First-principles data

r2SCAN meta-GGA gives a single titanium impurity atom in Ta2YN4 in Cmcm a heat of solution of Ti of -3.06 eV, a heat of solution of Ti at saturation of -0.20 eV and a change of volume by one atom of Ti of -1.9 Å³.

r2SCAN meta-GGA gives a single titanium impurity atom in Mo2Ta2C3 in C2/m a heat of solution of Ti of -2.14 eV, a heat of solution of Ti at saturation of -0.01 eV and a change of volume by one atom of Ti of -1.7 Å³.

r2SCAN meta-GGA predicts that a single titanium impurity atom in Mo2C in P-31m has a heat of solution of Ti of -1.60 eV, a heat of solution of Ti at saturation of 0.32 eV and a change of volume by one atom of Ti of 0.0 Å³.

r2SCAN meta-GGA predicts that a single titanium impurity atom in Hf6C2N3 in P-31m has a heat of solution of Ti of 0.22 eV, a heat of solution of Ti at saturation of 0.51 eV and a change of volume by one atom of Ti of -3.8 Å³.